Calculated properties

A surface Ti atom (bonded to 6 O; 1.4 Å below the adsorbate-free surface's top heavy atom) beside intact adsorbed Si(nPr)(OMe)3 on hydroxylated anatase TiO2(001), with 4.7 terminal OH per nm² (coverage 0.78 per nm²) was studied in HSE06 ΔSCF on r2SCAN+rVV10 geometries (remark: its lab check passed, but had no case like this; the real surface's full reconstruction is left out; less sure for a transition metal in a compound), where its ΔEB(Ti 2p3/2) relative to the substrate line equals -0.25 eV.
A surface Ti atom (bonded to 5 N, and to Cl of the adsorbate; 0.1 Å below the adsorbate-free surface's top heavy atom; one of 3 alike) beside reacted PCl3 (split into Cl2P (on Ti) and Cl (on Ti)) on bare TiN(100) (coverage 0.86 per nm²) was studied in PBEsol ΔSCF on r2SCAN+rVV10 geometries (remark: its lab check passed, but had no case like this; other products may be lower), where its ΔEB(Ti 2p3/2) relative to the substrate line equals 0.17 eV.